Within DFT-LDA, orthorhombic rubidium zinc oxide (Rb2ZnO2) (Ibam, No. 72) is found to have a ΔH_f of -1.47 eV per atom. Within DFT-LDA, BaAlGaTe4 (P-42m) is found to have a ΔH_f of -0.82 eV per atom. Within DFT (r2SCAN), orthorhombic intermetallic Rh2CuIn3 (Cmmm, No. 65) is found to have a ΔH_f of -0.32 eV per atom. Within WC, cubic rubidium lithium aluminum chloride (Rb2LiAlCl6) (Fm-3m, No. 225) (remark: doubtful: it includes the strain energy of another functional's geometry) is found to have a ΔH_f of -1.85 eV per atom. tetragonal Ba4CoCuAg2N2 (I4/mmm, No. 139) was studied in r2SCAN+rVV10, where its ΔH_f equals -0.34 eV per atom. Within hybrid DFT (HSE06), In5AlSb4As2 (P3m1) is found to have a ΔH_f of -0.24 eV per atom. Within PET-MAD-S 1.6+D3(BJ) (machine-learned potential), Ga5N2P3 (R3m) is found to have a ΔH_f of -0.36 eV per atom. Within r2SCAN+rVV10, monoclinic calcium tantalum niobium oxide (CaTaNbO6) (Cm, No. 8) is found to have a ΔH_f of -3.21 eV per atom. Within DFT (PBEsol), rhombohedral lanthanum iridium oxide (La6IrO12) (R-3, No. 148) is found to have a ΔH_f of -2.94 eV per atom. monoclinic Li2SnGeSe3S (Cm, No. 8) was studied in DFT (r2SCAN), where its ΔH_f equals -0.81 eV per atom. Within AM05+SOC, tetragonal intermetallic SrMgIn3 (I-4m2, No. 119) (remark: doubtful: it includes the strain energy of another functional's geometry) is found to have a ΔH_f of -0.32 eV per atom. Within MS2, orthorhombic intermetallic Ba2MgInAl6 (C222, No. 21) is found to have a ΔH_f of -0.30 eV per atom. tetragonal intermetallic Ru2Ir3Ag (P4/mmm, No. 123) was studied in DFT (PBEsol), where its ΔH_f equals 0.10 eV per atom. Within PET-OMat-S (machine-learned potential), orthorhombic intermetallic Mn4TlAl (Cmmm, No. 65) is found to have a ΔH_f of 0.19 eV per atom. CdInSbS (R3m) was studied in DFT (r2SCAN), where its ΔH_f equals -0.45 eV per atom. Li2MgZnSb2 (P-4m2) was studied in BLYP, where its ΔH_f equals -0.53 eV per atom. monoclinic bismuth aluminum gallium oxide (Bi2AlGaO6) (Cm, No. 8) was studied in DFT-LDA (remark: doubtful: it includes the strain energy of another functional's geometry), where its ΔH_f equals -2.10 eV per atom. ScAs3Se4Te2 (Cm) was studied in DFT (r2SCAN) (remark: doubtful: it includes the strain energy of another functional's geometry), where its ΔH_f equals -0.47 eV per atom. Within BEEF-vdW, tetragonal TaNbSi2P2 (P4mm, No. 99) is found to have a ΔH_f of -0.62 eV per atom. Within DFT-LDA, hexagonal scandium tantalum nitride (ScTaN2) (P6_3/mmc, No. 194) is found to have a ΔH_f of -2.10 eV per atom. cubic intermetallic Ti6PdPt (Pm-3, No. 200) was studied in optB86b-vdW, where its ΔH_f equals -0.51 eV per atom. Within MS-B86bl, rhombohedral copper zinc oxide (Cu2Zn3O5) (R3m, No. 160) (remark: doubtful: it includes the strain energy of another functional's geometry) is found to have a ΔH_f of -0.83 eV per atom. monoclinic bismuth niobium oxide (BiNbO4) (C2/c, No. 15) was studied in DFT (r2SCAN), where its ΔH_f equals -2.29 eV per atom. trigonal W2Mo4C5Si (P3m1, No. 156) was studied in DFT (r2SCAN), where its ΔH_f equals -0.15 eV per atom.